First-principles data

ωB97M-V//ωB97X-D3(BJ) predicts that the gas-phase dissociative ionization e⁻ + Ni(MeCp)(OH) → Ni(MeCp)⁺ + OH + 2 e⁻ (remark: not checked against measurements; a ground state's spin is unsure) has a thermochemical threshold at 0 K of 10.74 eV.